DFT results

HISS run on TiBi4 [C2/c], (001) surface, 4.5 Å film finished: calculated band gap Eg = 0.00 eV
MACE-MPA-0 (machine-learned potential) run on TiZnIn2 intermetallic [P4/mmm, tetragonal], Cu substituting for Zn (CuZn), 1 in 8 finished: substitutional energy = 0.00 eV
DFT-r2SCAN run on TiCo2Ni3Al4 [P4mm], Pb substituting for Al (site 3 of 4), 1 in 16 finished: lattice parameter a = 2.850 Å, lattice parameter c = 14.93 Å, mean distance between the dopant and its 8 nearest neighbours = 2.628 Å, per-atom volume change ΔV/V0 = 2.363 %
DFT-PBEsol run on (11-20) ordered Mg0.5Zn0.5S surface [P3m1, trigonal], 7.8 Å film finished: EA = 3.34 eV